First-principles data

DFT (r2SCAN) gives MnIr₂B (R3m) an enthalpy of formation of -0.34 eV atom⁻¹.
hybrid DFT (HSE06) gives Ag5H2F12 (P21/c) a calculated band gap of 2.45 eV.
DFT (r2SCAN) predicts that TaFe4 (I4/mmm) has a density of 10.47 g/cm3, an energy relative to the most stable decomposition products of 46 meV per atom, an E_coh of 5.33 eV atom⁻¹ and a DOS(EF) of 0.70 per eV per atom.
DFT (r2SCAN) predicts that BaLaTaVO₆ (F-43m) has a magnetic moment per atom of 0.00 μ_B/atom.